crystal, symmetry, system, theory, remark, result
the reaction Mo(C6H6)2* → Mo(C6H6)* + C6H6* on Si-terminated tetragonal MoSi2(112) precovered with 3.6 N(CH3)2 per nm², -, 1.65 nm² cell, optB88-vdW//rev-vdW-DF2, "the same calculation in rev-vdW-DF2 missed its lab check on clean surfaces' barriers; the barrier may be too high, as the path starts above the reactants' lowest state; only an estimate, as no saddle converged", reaction barrier measured from the adsorbed reactant 2.15 eV; apparent activation energy relative to the gas-phase reactant 1.21 eV
ordered ZnSe0.25S0.75, P-43m, "Mo-for-Zn substitution (MoZn), atomically ordered alloy, each species in equilibrium with its pure elemental phase", HSE06, a hybrid suits this metal reservoir poorly; not checked against measurements, defect formation energy at mid-gap 2.99 eV; stable charge state q at midgap E_F 1 e; formation energy in the +2 charge state with the Fermi level at the valence band maximum 0.44 eV; formation energy in the +1 charge state with the Fermi level at the valence band maximum 1.47 eV; formation energy in the 0 charge state with the Fermi level at the valence band maximum 3.24 eV; formation energy in the -1 charge state with the Fermi level at the valence band maximum 5.86 eV
reaction Co(Me-amd)2* → Co(CH3NC(CH2)NCH3)(Me-amd)* + H* on Si-terminated CoSi2(111) precovered with 8.1 Cl per nm², -, "1.49 nm² cell, Me-amd: N,N'-dimethylacetamidinate", r2SCAN+rVV10//rev-vdW-DF2, "the same calculation in rev-vdW-DF2 missed its lab check on clean surfaces' barriers; the surface itself rearranges; the clean surface was searched harder than the layer; may be bound too weakly, as this method favours another spin; it binds differently on the clean surface", "ΔΔE_TS (covered − clean, each vs. gas phase) 4.36 eV"
amorphous In-Zn oxide (In:Zn = 2:1), -, "O atom (bonded to 1 In and 2 Zn; 2.60 Å from the defect) at an O vacancy holding one H (charge -1; as H on metal; the missing O was bonded to 2 In and 2 Zn; nearest metals Zn at 1.8 Å, In at 1.8 Å, Zn at 2.3 Å, In at 2.3 Å and Zn at 3.3 Å)", r²SCAN, "such values missed their lab check; a learned potential made the glass; the structure isn't a minimum in HSE06; it may ionize in a larger cell; metals trap two of the electrons, and in HSE06 such forms are almost never as stable as charge +1", ¹⁷O quadrupole coupling C_Q (eQV_zz/h) 3.67 MHz; asymmetry η_Q of the quadrupole coupling tensor 0.80
"diamond(111), with one H on each top C atom, after replacing 1.1 H per nm² by Cl", -, 0.88 nm² cell, r2SCAN+rVV10, -, "mean Bader charge per added chlorine atom bonded to 1 C -0.35 e; mean bonded Cl-C interatomic distance, added Cl attached to 1 C 1.875 angstrom"
bilayer of WSiGeN4 (N-Ge-N-W-N-Si-N from the bottom) on MoSi2N4 with its upper layer shifted 5/12 of the cell's long diagonal from AbBcBbA AcCbCcA stacking, -, "sites lettered from the bottom, anions in capitals, strained to a common lattice, AbBcBbA BaAcAaB is at 1/3", r2SCAN+rVV10, not checked against measurements, E_rel (reference: AbBcBbA BaAcAaB stacking) 14.45 meV per unit cell; interlayer spacing d (between the facing atomic planes) 2.917 angstrom; potential step ΔV (upper minus lower vacuum) 596.4 mV
a Ga vacancy near the interface of pseudomorphic Al0.5Ga0.5N on GaN(0001), -, "4.2 Å into the GaN from interface 2, the N face, (000-1), of GaN against Al0.5Ga0.5N, at a site bonded to 4 N", HSE06, one site in one model; this method missed its lab check, "isotropic 14N hyperfine splitting constant of the atom bearing the most spin density, in the 0 charge state 12.2 MHz"
4H-CSi, P6_3mc, "Al–C defect pair (Al_{Si}–C_{i}), 4H polytype, charge +3, on the Si site with 4 C at 1.88 to 1.89 Å, atom: Si with 3 C at 1.81 to 1.86 Å, 2.7 Å from the defect", r2SCAN ΔSCF, such values missed their lab check; the frozen core may make Si's shifts 10 to 20% too large, Si 2p XPS chemical shift vs. the equivalent site in the defect-free crystal 1.98 eV; Si 2p XPS chemical shift vs. the mean of all silicon sites in the defect-free crystal 2.00 eV; initial-state Si 2p binding-energy shift with respect to the corresponding site in the pristine crystal 2.15 eV; screening contribution to the Si 2p binding-energy shift with respect to the corresponding site in the pristine crystal -0.17 eV
outward migration of oxygen at Pd(111), -, "O coverage 10.1 atoms/nm² (6 per cell), most weakly bound atom moving from its most stable subsurface site (depth ≤ 2.15 Å) to its most stable surface site, the rest staying adsorbed", RPBE on rescaled rev-vdW-DF2 geometries, "not checked against measurements; a host atom moved far off its site; metastable, as a structure with a displaced host atom lies lower; the highest saddle may be that of a move along the surface; the saddle leads to a state with another adatom moved", overall energy barrier without zero-point correction 0.64 eV
dissociation of adsorbed N2H4 into adsorbed NH2NH and H on CH2CHCHCH2-precovered Ru(0001) (2.0 CH2CHCHCH2 per nm²), -, slab cell with a surface area of 1.02 nm², RPBE//rev-vdW-DF2, not checked against measurements, "surface reaction energy ΔE, each adsorbate in its own cell -0.61 eV"
Cu, Fm-3m, "large monolayer island on the (110) surface, unreconstructed, Wulff shape at 0 K from the step along [1-10], the step along [1-12] and the step along [001]", LDA on rescaled PBEsol geometries, "the same calculation in r2SCAN+rVV10 missed its lab check; not converged with the slab's thickness or the k-mesh; sensitive to numerical error, as the lowest step costs so little", "maximum-to-minimum width ratio of the island 13.71; total length of steps along [1-12], normalized to the island perimeter 2 %; total length of steps along [001], normalized to the island perimeter 5 %"
monoclinic Ga2O3, -, "S–vacancy defect pair (SO–VGa), charge -3, on the Ga site with 4 O at 1.84 to 1.87 Å, the Ga site with 4 O at 1.84 to 1.87 Å, the Ga site with 4 O at 1.84 to 1.87 Å and the O site with 3 Ga at 1.84 to 1.94 Å, atom: S with 2 Ga at 2.23 Å and 1 O at 2.88 Å, part of the defect", r²SCAN, -, QTAIM atomic charge of S in the ground state -0.98 e